{"formula": "4H-SiC", "sg": "P6₃mc", "case": "nearest-neighbor Mg_Si–Fᵢ pair, k configuration on the Si sublattice, M(q = +1) = 2 μ_B, M(q = 0) = 1 μ_B", "xc": "DD-r2SCAN", "remark": "the spin is unsure", "(+/0) charge transition level above the VBM [eV]": 0.64, "(+/0) charge transition level below the CBM [eV]": 2.86}
{"formula": "monoclinic P21/c Hf₀.₅Zr₀.₅O₂ co-doped with La (9.38%) and P (9.38%) on the cation sublattice", "case": "cell and ions relaxed to zero stress, single Hf₁₃Zr₁₃La₃P₃O₆₄ SQS cell", "xc": "PBEsol", "remark": "not checked against measurements", "shortest axis of the pseudocubic unit cell [Å]": 5.166, "length of the middle pseudocubic axis [Å]": 5.173, "max(apc, bpc, cpc) [Å]": 5.431}
{"formula": "an extra Ir atom in amorphous SiOₓ with x = 1.5", "case": "Fermi level at mid-gap", "xc": "PBEsol on r2SCAN geometries", "remark": "not checked against measurements; the glass is a bond-switching model; no lower charge was tried", "energetically favoured charge state [e]": -1}
{"formula": "C₂H₅ on the (0001) face of ruthenium precovered by N,N′-dimethylacetamidinate at 3.1 per nm²", "case": "1.59 nm² cell, Me-amd: N,N'-dimethylacetamidinate", "xc": "r2SCAN+rVV10//rev-vdW-DF2", "remark": "the same calculation in rev-vdW-DF2 missed its lab check on clean surfaces; the clean surface's cell may differ in width", "adsorption energy relative to that on the clean surface (positive = destabilized) [eV]": 0.75}
{"formula": "zinc-blende SiGe", "case": "Ni_Si center, an ordered alloy, charge +1, spin 1/2, about C3v symmetry, nucleus: Si with 4 Ge at 2.40 to 2.41 Å, 3.91 Å from the atom with the most spin, mean of 3 alike", "xc": "HSE06", "remark": "sensitive to the k-mesh", "net unpaired spin inside the atomic Voronoi polyhedron [electrons]": 0.020, "net s-electron spin within the atom's projector augmented-wave sphere [electrons]": 0.001, "p-projected spin magnetization within the atom's PAW sphere [electrons]": 0.004, "Nd↑ − Nd↓ in the atom's PAW sphere [electrons]": 0.002}
{"formula": "SiH₃Cl adsorbate on the Si-terminated (011) surface of IrSi (axis setting b < a < c) precovered with 5.1 F atoms per nm²", "case": "surface cell area 1.57 nm²", "xc": "optB88-vdW//rev-vdW-DF2", "remark": "the same calculation in rev-vdW-DF2 missed its lab check on clean surfaces; it may split as it lands", "chemisorption or physisorption energy (negative if bound) [eV]": -0.68}
{"formula": "P vacancy near the pseudomorphic In₀.₅Ga₀.₅P/GaAs(001) interface", "case": "3.5 Å into the In0.5Ga0.5P from interface 1, at a site bonded to 2 Ga + 2 In, Fermi level at the VBM of GaAs, against black P", "xc": "r2SCAN", "remark": "one site in one model; not checked against measurements", "defect formation energy in charge state +1 [eV]": 2.37, "defect formation energy in charge state 0 [eV]": 2.92, "defect formation energy in charge state -1 [eV]": 3.55}
{"formula": "cubic Zn₄SeS₃", "sg": "P-43m", "case": "Cuᵢ center, ordered alloy", "xc": "r2SCAN with HSE06 band edges", "remark": "a lower state may be missing; less sure for a partly filled d or f shell; a charge may not be stable; the host's gap may be too narrow", "(+/-) charge transition level above the VBM [eV]": 2.98, "(+/-) charge transition level below the CBM [eV]": 0.05}
{"formula": "excess oxygen atom in a-Cu₅₀Ta₅₀", "case": "in one cell, at the highest saddle of the easiest endless path, with nearby atoms Ta 1.98, Cu 2.02, Ta 2.06, Ta 2.18, Ta 2.46 Å away, without zero-point energy", "xc": "RPBE on rescaled r2SCAN geometries", "remark": "not checked against measurements; the glass itself settled at a site, which makes this unsure; a most stable site has a host atom moved to another place, and a lower one may have been missed; for H in metallic glasses such barriers are mostly above the measured ones; a learned potential made the glass", "diffusion barrier [eV]": 2.02}
{"formula": "hexagonal V₂AlC", "sg": "P6₃/mmc", "case": "Ptᵢ diffusion", "xc": "r2SCAN", "μ(Pt) at the transition state [Bohr magnetons]": 0, "defect relaxation volume in the saddle-point configuration [Å3]": 19.0, "shortest Pt–Al separation in the transition-state geometry [Å]": 2.24, "shortest Pt–V separation in the transition-state geometry [Å]": 2.48}
{"formula": "pristine p(2×2)-reconstructed Si(100) with buckled dimers", "case": "surface Si atom (bonded to 3 Si, and to Mg of the adsorbate; 0.1 Å below the adsorbate-free surface's top heavy atom; one of 2 alike) beside the adsorbed product of the step MgCp2 → Mg(C5H5)* + C5H5*, areal coverage of 0.85 per square nanometer", "xc": "PBEsol ΔSCF on r2SCAN+rVV10 geometries", "remark": "its lab check passed, but had no case like this; the product may have lower forms", "BE(Si 2p3/2) relative to E_vac of the surface prior to adsorption (single-line experimental calibration) [eV]": 103.91, "ΔBE(Si 2p3/2) vs. the substrate peak [eV]": -0.43}
{"formula": "H/Ge(111) at a coverage of one H on every top-layer Ge atom", "case": "etch step (*Ge)3Ge(OH) + H2O(g) + H2O(g) → (*Ge)2Ge(OH)2 + *GeH + H2O(g) (H2O breaking the Ge-Ge back bond, with a second H2O as the proton's relay), 1.25 nm² surface cell", "xc": "r2SCAN+rVV10", "remark": "not checked against measurements", "E(slab with both reactants co-adsorbed) − E(slab) − ΣE(isolated molecules) [eV]": -0.93, "net energy change from isolated reactants to isolated products [eV]": 0.67, "rxn energy (sep. reactants → sep. products, best site found) [eV]": 0.60, "E(adsorbed products) − E(separated reactants) [eV]": 0.34, "desorption energy E_des of the volatile product [eV]": 0.33}